Simulation summary

We ran r2SCAN+rVV10 with PBEsol's Born charges and ε∞ on a rutile-based superlattice of TiO2 and SiO2 layered parallel to the (101) plane (3 and 1 cation planes in turn, stress-free, space group P21/c, the ideal rutile cell's axes, single domain at 0 K and fixed strain) (remark: this method missed its lab check; undoped rutile TiO2 comes out much too soft) and found that its average static dielectric constant is 104, its ε⊥(ω = 0) normal to the layers is 88.5, its static dielectric constant along a is 93.1, its b-axis static k value is 137 and its c-axis static dielectric constant is 82.4.

When initially bare diamond(100), with symmetric dimers (2×1), after adsorbing 4.0 HF per nm² (1.01 nm² cell) is calculated with rev-vdW-DF2//r2SCAN+rVV10 (remark: r2SCAN+rVV10 missed its lab check on level shifts; r2SCAN+rVV10's magnetism here may be an artefact), the ΔV_vac relative to the unmodified surface, referenced to the bulk-like potential in the slab interior is -0.28 eV.

When a pair made of substitutional Ti on the Hf site and substitutional Y on the Hf site in HZO (space group Pc) (polar orthorhombic phase, Hf and Zr in alternate (001) planes, charge 0, spin 1/2, about C1 symmetry, nucleus: Hf with 7 O at 2.09 to 2.21 Å, 2.13 Å from the atom with the most spin) is calculated with HSE06 hybrid DFT (remark: hardly checked against measurements for such a metal; a lower, rearranged state exists; the isotropic part lacks core polarization), the ¹⁷⁷Hf Fermi contact hyperfine interaction is -17.1 MHz and the ¹⁷⁷Hf dipolar HFC A_dip (A∥ = A_iso + 2A_dip) is -0.52 MHz.

We ran RPBE//r2SCAN+rVV10 on the reaction O-GaEt2* + O → O-GaEt(CH2CH2)* + OH (hydrogen abstraction by a radical; following O-H* + GaEt3 → O-GaEt2* + C2H6; the grafted Ga is bonded to one O and one OH of the surface) on OH-terminated α-cristobalite SiO2(101) with 4.9 OH nm⁻² as single silanols (1.63 nm² cell) (remark: not checked against measurements) and found that its ΔE from infinitely separated reactants to infinitely separated products is -0.54 eV.

We ran r2SCAN+rVV10 on one CO2 molecule in GeSe2 with an amorphous structure (at one cell's bottleneck, centred 2.28 Å from the nearest atom of the undisturbed glass, closest contact O to Se 3.00 Å, at the transition state) (remark: a learned potential made the glass) and found that its QTAIM charge of the molecule is -0.11 e, its longest intramolecular bond length is 1.169 Å, its Δr_max of the host atoms is 0.79 Å and its E_strain (glass) is 0.45 eV.

We ran DFT (PBEsol) on the non-polar Pbcn phase of HfO2 with 6.25% of the cations replaced by Mg and 12.5% by Ta (stress-free, one quasi-random Hf26Ta4Mg2O64 cell) (remark: not checked against measurements) and found that its shortest pseudocubic lattice parameter is 4.887 Å, its length of the middle pseudocubic axis is 5.170 Å and its longest pseudocubic lattice constant is 5.675 Å.

When an O atom (bonded to 2 Ga and 1 Zn; 2.69 Å from the defect) at an O vacancy (charge 0; the missing O was bonded to 2 Ga and 1 Zn; nearest metals Ga at 1.4 Å, Zn at 1.7 Å, Ga at 1.8 Å, Zn at 3.3 Å and Ga at 3.5 Å) in gallium zinc oxide (amorphous, 2 Ga per 1 Zn) is calculated with r2SCAN meta-GGA (remark: such values missed their lab check; a learned potential made the glass), the ¹⁷O QCC (C_Q) is 5.06 MHz and the η (EFG) is 0.36.

We ran r2SCAN+rVV10//rev-vdW-DF2 on the reaction HCN* → CN* + H* on Ir(111) precovered with 6.8 CN per nm² (1.03 nm² cell) (remark: not checked against measurements; the layer rearranges into a higher form than its reference, and a lower one may exist; the search may have missed a lower arrangement of the layer) and found that its ΔE of reaction with adsorbates at infinite separation is 1.35 eV.